First-principles data

Q: What does hybrid DFT (HSE06) give for In$_{Hf}$-H$_{i}$ in monoclinic HfO$_{2}$ (P2$_{1}$/c) (charge +1, spin 1/2, about C1 symmetry, nucleus: Hf with 7 O at 2.05 to 2.27 Å, 2.11 Å from the atom with the most spin) (remark: the isotropic part lacks core polarization)?
A: The A$_{iso}$(¹⁷⁷Hf) is -16.1 MHz and the dipolar ¹⁷⁷Hf hyperfine coupling constant T (A∥ = a$_{iso}$ + 2T) is -0.66 MHz.

Task: estimate the hybrid DFT (HSE06) result for Al$_{Hf}$-N$_{O}$ in ordered Hf$_{0.5}$Zr$_{0.5}$O$_{2}$ (Pc) (polar orthorhombic phase, Hf and Zr in alternate (001) planes, charge +1, spin 1/2, on the O site with 2 Hf and 1 Zr at a mean 2.11 Å, about C1 symmetry, nucleus: Hf with 7 O at 2.08 to 2.29 Å, 3.13 Å from the atom with the most spin) (remark: the isotropic part lacks core polarization).
Answer: A$_{iso}$(¹⁷⁷Hf) 24.0 MHz and dipolar ¹⁷⁷Hf hyperfine coupling constant T (A∥ = a$_{iso}$ + 2T) 2.13 MHz